DFT results

compound, symmetry, case, theory, remark, "Q (V_Ir mechanism, equilibrium, Ir-rich, from the most stable site) [eV]", "Q (V_Ir mechanism, equilibrium, O-rich, from the most stable site) [eV]"
iridium(IV) oxide, P42/mnm, "Li solute, element-rich limits at μ_i = μ_i(pure element) or where a vacancy formation energy reaches zero, other compounds neglected", RPBE on r2SCAN geometries, the same calculation in r2SCAN missed its lab check; this route is in doubt, 5.94, 4.11